formula  space group  case  functional  result
CdNiC2O6  R-3  +1% biaxial strain in the (0001) plane  SevenNet-0 (machine-learned potential)  strain energy per atom 1.276 meV atom⁻¹; mean in-plane stress σ_∥ (positive = tensile) 1.945 GPa
Li2ScYSe4  P2/m, #10  -  r²SCAN+D3(BJ)  mean electronic dielectric constant ε_∞ 6.539; long-wavelength refractive index n_∞ averaged over polarisation directions 2.557